compound	space group	system	functional	result
Nb$_4$AlN$_3$	P6$_3$/mmc	-	AM05	DOS near E$_F$ (about ±0.4 eV) 0.441 states/eV per atom
Ru$_3$Ag$_2$Co$_7$	P3m1	-	PET-OMat-S (machine-learned potential)	c$_{44}$ 59.62 GPa; isotropic Poisson ratio (VRH) 0.287; polycrystalline longitudinal elastic wave velocity v$_l$ 5.229 km s⁻¹; transverse acoustic velocity v$_T$ in polycrystalline form 2.856 km s⁻¹; θ$_D$ from the mean sound velocity 404.6 K
FeCoNi$_6$	Cmcm	+1% (010) biaxial strain	HSE06	theoretical electronic band gap 0.00 eV
CaFe2B2	I4/mmm	-	PBEsol	theoretical electronic band gap 0.00 eV